Computed values

Formula & Symmetry & System & Functional & Defect formation energy [eV] \\
\hline
Au5Al & P-62m & neutral vacant Al site, 36-atom supercell, Au-rich conditions & PET-OMat-S (machine-learned potential) & 0.38 \\